Task: estimate the RPBE//rev-vdW-DF2 result for Cl atom adsorbed on the Rh(211) surface (remark: the same calculation in rev-vdW-DF2 missed its lab check on binding energies).
Answer: ΔG of adsorption at 200 °C and a pressure of 10 Pa, harmonic adsorbate model -2.41 eV, ΔG of adsorption at 300 °C and a pressure of 10 Pa, harmonic adsorbate model -2.21 eV and ΔG of adsorption at 400 °C and a pressure of 10 Pa, harmonic adsorbate model -2.01 eV

Task: estimate the optB88-vdW//rev-vdW-DF2 result for iPr-dad adsorbed on Ni(111) (iPr-dad: 1,4-diisopropyl-1,4-diazabutadiene) (remark: the same calculation in rev-vdW-DF2 missed its lab check on binding energies).
Answer: ΔG of adsorption at 200 °C and a pressure of 10 Pa, harmonic adsorbate model -1.10 eV, ΔG of adsorption at 300 °C and a pressure of 10 Pa, harmonic adsorbate model -0.78 eV and ΔG of adsorption at 400 °C and a pressure of 10 Pa, harmonic adsorbate model -0.46 eV

Q: What does RPBE//rev-vdW-DF2 give for CH$_{3}$CH(CH$_{3}$)NH$_{2}$ adsorbed on Al-terminated theta-CuAl$_{2}$(001) (remark: the same calculation in rev-vdW-DF2 missed its lab check on binding energies)?
A: The ΔG of adsorption at 200 °C and a pressure of 10 Pa, harmonic adsorbate model is 0.77 eV, the ΔG of adsorption at 300 °C and a pressure of 10 Pa, harmonic adsorbate model is 1.02 eV and the ΔG of adsorption at 400 °C and a pressure of 10 Pa, harmonic adsorbate model is 1.27 eV.

Q: What does optB88-vdW//rev-vdW-DF2 give for cymene adsorbed on Ru(0001) (cymene: p-cymene) (remark: the same calculation in rev-vdW-DF2 missed its lab check on binding energies)?
A: The ΔG of adsorption at 200 °C and a pressure of 10 Pa, harmonic adsorbate model is -1.09 eV, the ΔG of adsorption at 300 °C and a pressure of 10 Pa, harmonic adsorbate model is -0.77 eV and the ΔG of adsorption at 400 °C and a pressure of 10 Pa, harmonic adsorbate model is -0.46 eV.

Q: What does rev-vdW-DF2 give for atomic F adsorbed on Si-terminated MnP-type RhSi(011) (axes b < a < c) (remark: this method missed its lab check on binding energies)?
A: The ΔG of adsorption at 200 °C and a pressure of 10 Pa, harmonic adsorbate model is -4.47 eV, the ΔG of adsorption at 300 °C and a pressure of 10 Pa, harmonic adsorbate model is -4.26 eV and the ΔG of adsorption at 400 °C and a pressure of 10 Pa, harmonic adsorbate model is -4.05 eV.

Q: What does r2SCAN+rVV10//rev-vdW-DF2 give for adsorbed CH$_{3}$CCH on Si-terminated TaSi$_{2}$(10$\bar{1}$2) (remark: the same calculation in rev-vdW-DF2 missed its lab check on binding energies)?
A: The ΔG of adsorption at 200 °C and a pressure of 10 Pa, harmonic adsorbate model is -1.35 eV, the ΔG of adsorption at 300 °C and a pressure of 10 Pa, harmonic adsorbate model is -1.08 eV and the ΔG of adsorption at 400 °C and a pressure of 10 Pa, harmonic adsorbate model is -0.81 eV.

Q: What does RPBE//rev-vdW-DF2 give for MoF3 adsorbed on Mo(110) (remark: the same calculation in rev-vdW-DF2 missed its lab check on binding energies; some starts fell apart, so it may be short-lived)?
A: The ΔG of adsorption at 200 °C and a pressure of 10 Pa, harmonic adsorbate model is -1.63 eV, the ΔG of adsorption at 300 °C and a pressure of 10 Pa, harmonic adsorbate model is -1.34 eV and the ΔG of adsorption at 400 °C and a pressure of 10 Pa, harmonic adsorbate model is -1.06 eV.

Task: estimate the r2SCAN+rVV10//rev-vdW-DF2 result for (CH3)2NNH2 on Ir(111) (remark: the same calculation in rev-vdW-DF2 missed its lab check on binding energies).
Answer: ΔG of adsorption at 200 °C and a pressure of 10 Pa, harmonic adsorbate model -0.76 eV, ΔG of adsorption at 300 °C and a pressure of 10 Pa, harmonic adsorbate model -0.48 eV and ΔG of adsorption at 400 °C and a pressure of 10 Pa, harmonic adsorbate model -0.20 eV

Task: estimate the rev-vdW-DF2 result for NH$_{3}$ adsorbed on the Hf/N termination of HfN(100) (remark: this method missed its lab check on binding energies; the program warned about an electronic state).
Answer: ΔG of adsorption at 200 °C and a pressure of 10 Pa, harmonic adsorbate model 0.02 eV, ΔG of adsorption at 300 °C and a pressure of 10 Pa, harmonic adsorbate model 0.23 eV and ΔG of adsorption at 400 °C and a pressure of 10 Pa, harmonic adsorbate model 0.44 eV

Task: estimate the rev-vdW-DF2 result for the PtO/Pt(111) adsorption system (remark: this method missed its lab check on binding energies).
Answer: ΔG of adsorption at 200 °C and a pressure of 10 Pa, harmonic adsorbate model -2.80 eV, ΔG of adsorption at 300 °C and a pressure of 10 Pa, harmonic adsorbate model -2.55 eV and ΔG of adsorption at 400 °C and a pressure of 10 Pa, harmonic adsorbate model -2.29 eV

Task: estimate the optB88-vdW//rev-vdW-DF2 result for AlH2Cp adsorbed on Al-terminated Al3Ta(110) (remark: the same calculation in rev-vdW-DF2 missed its lab check on binding energies).
Answer: ΔG of adsorption at 200 °C and a pressure of 10 Pa, harmonic adsorbate model -1.03 eV, ΔG of adsorption at 300 °C and a pressure of 10 Pa, harmonic adsorbate model -0.75 eV and ΔG of adsorption at 400 °C and a pressure of 10 Pa, harmonic adsorbate model -0.47 eV

Q: What does r2SCAN+rVV10//rev-vdW-DF2 give for CH$_{4}$* on mixed Ru/Si-terminated RuSi(110) (CsCl structure) (remark: the same calculation in rev-vdW-DF2 missed its lab check on binding energies)?
A: The ΔG of adsorption at 200 °C and a pressure of 10 Pa, harmonic adsorbate model is 0.64 eV, the ΔG of adsorption at 300 °C and a pressure of 10 Pa, harmonic adsorbate model is 0.80 eV and the ΔG of adsorption at 400 °C and a pressure of 10 Pa, harmonic adsorbate model is 0.94 eV.

Q: What does rev-vdW-DF2 give for CH$_{3}$CH(CH$_{3}$)NCHCHNC(CH$_{2}$)CH$_{3}$ adsorbed on the Al/Ni termination of NiAl(110) (remark: this method missed its lab check on binding energies)?
A: The ΔG of adsorption at 200 °C and a pressure of 10 Pa, harmonic adsorbate model is -0.90 eV, the ΔG of adsorption at 300 °C and a pressure of 10 Pa, harmonic adsorbate model is -0.56 eV and the ΔG of adsorption at 400 °C and a pressure of 10 Pa, harmonic adsorbate model is -0.22 eV.

Task: estimate the rev-vdW-DF2 result for SiH4 adsorbed on Si-terminated NiSi2(111) (remark: this method missed its lab check on binding energies).
Answer: ΔG of adsorption at 200 °C and a pressure of 10 Pa, harmonic adsorbate model 0.73 eV, ΔG of adsorption at 300 °C and a pressure of 10 Pa, harmonic adsorbate model 0.91 eV and ΔG of adsorption at 400 °C and a pressure of 10 Pa, harmonic adsorbate model 1.09 eV

Q: What does optB88-vdW//rev-vdW-DF2 give for SiHF$_{3}$/δ-Ni$_{2}$Si(100) (Ni-terminated, axes b < a < c) (remark: the same calculation in rev-vdW-DF2 missed its lab check on binding energies; some starts fell apart, so it may be short-lived)?
A: The ΔG of adsorption at 200 °C and a pressure of 10 Pa, harmonic adsorbate model is 0.21 eV, the ΔG of adsorption at 300 °C and a pressure of 10 Pa, harmonic adsorbate model is 0.45 eV and the ΔG of adsorption at 400 °C and a pressure of 10 Pa, harmonic adsorbate model is 0.69 eV.

Q: What does RPBE//rev-vdW-DF2 give for CH$_{2}$CCH$_{2}$ adsorbed on the Al/Ir termination of IrAl(110) (remark: the same calculation in rev-vdW-DF2 missed its lab check on binding energies)?
A: The ΔG of adsorption at 200 °C and a pressure of 10 Pa, harmonic adsorbate model is 0.54 eV, the ΔG of adsorption at 300 °C and a pressure of 10 Pa, harmonic adsorbate model is 0.81 eV and the ΔG of adsorption at 400 °C and a pressure of 10 Pa, harmonic adsorbate model is 1.08 eV.